First-principles data

GGA-PBE predicts that a (11-20) film of NaCrSe2 (about 8 Å thick (on the ordered crystal's own axes)) has an E_vac − E_VBM of 4.16 eV.

GGA-PBE gives the In4Se3 (100) surface (space group #58) (12.1 Å film) (remark: doubtful: it includes the strain energy of another functional's geometry) a γ_surf of 0.22 J/m².